We ran Boltzmann equation in r²SCAN on delafossite CuRhO₂ (temperature: 300) and found that its mean phonon thermal conductivity at 300 K calculated with the r2SCAN functional is 77.0 W m-1 K-1, its lowest principal lattice thermal conductivity at 300 K from the phonon Boltzmann equation with r2SCAN force constants is 76.54 W m-1 K-1, its max-to-min anisotropy ratio of the phonon thermal conductivity at 300 K from r²SCAN BTE calculations is 1.02, its mean fractional phonon linewidth at T = 300 K from r²SCAN Boltzmann transport calculations is 0.5 % and its ratio of coherence conductivity κc to total lattice thermal conductivity κL at 300 K (BTE with the r2SCAN functional) is 0.0 %.